Crystal & Symmetry & Case & Theory & Remark & Result \\
\hline
2H-TaS2 & P6_3/mmc & substitutional I impurity at the S site (IS), 1 in 16 & rVV10 & doubtful: the cells may differ in a second way, such as a distortion that only some of them made, so their differences needn't come from the stated change & D(E) averaged from about 0.4 eV below to about 0.4 eV above E_F 0.535 states/eV per atom \\
CoNi2Cu & R-3m & (11-20) surface, 7.4 Å film & BEEF-vdW & - & net spin moment 0.74 Bohr magnetons per atom \\
Pt8Ga & I4/mmm & - & HSE12 & - & D(E) averaged from about 0.4 eV below to about 0.4 eV above E_F 0.654 states/eV per atom \\
ScTe & P63/mmc & - & PBEsol & - & D(E) averaged from about 0.4 eV below to about 0.4 eV above E_F 0.623 states/eV per atom \\
K2NiF4-type Sr2TiO4(001) & - & 6.3 Å film & PBEsol & - & nearest-neighbor distance averaged over all atoms 2.148 Å; vertical distance between the film's topmost and bottommost nuclei 3.930 Å; min. internuclear distance 1.938 Å \\
Sc5In3N8 & Fmm2 & neutral missing Sc atom (VSc) (site 4 of 4), 32-atom cell & OFR2 & doubtful: the moment doesn't fit the electron count, so bands are partly filled on this k-mesh & total spin moment m_s of the cell 2.035 μ_B; largest on-site spin moment 0.168 μ_B \\
Pd3Sn4 & C2/m & - & r2SCAN & - & calculated electronic band gap 0.00 eV \\
Cu3AgSn2S4Se2 & P1 & - & PBEsol & - & mixing enthalpy with respect to Cmc21 Ag2SnS2Se and Cmc21 Cu2SnS2Se 1.846 meV atom⁻¹ \\